## gaseous Pd(triaz)2, triaz: 1,3-diisopropyltriazenido
PBE0-D3(BJ) results
shortest Pd-N distance (centre to ligand): 2.012 Å
longest Pd-N distance (centre to ligand): 2.042 Å
intrinsic atomic orbital charge on the central Pd: 0.61 e
Bader charge on the central Pd: 0.76 e